amorphous InGaZnO4 of low density (4.75 g/cm³), O atom (bonded to 2 In, 1 Ga and 1 Zn; 3.04 Å from the defect) at interstitial H (charge -1; as H on metal; nearest metals Ga at 1.7 Å, In at 2.0 Å, In at 2.4 Å, In at 3.2 Å and Ga at 3.4 Å)
functional: r²SCAN
remark: not checked against measurements; a learned potential made the glass; usually not the lowest form at this charge; without the cell's charged background, about 0.2 eV higher per unit of positive charge; with the core hole its sign may differ
initial-state O 1s core-level binding energy shift relative to the O average in the defect-free film: -0.09 eV
initial-state ΔBE(O 1s) vs. the same atom without the defect: 0.02 eV